PdZrAs2 [P4/nmm], (100) surface, 5.8 Å film / MGGAC / work function φ: 4.7 eV
Ga2O7Si2 [C2/m] / r2SCAN / cell parameter a: 6.263 Å / b-axis length: 8.101 Å / unit cell dimension c: 4.669 Å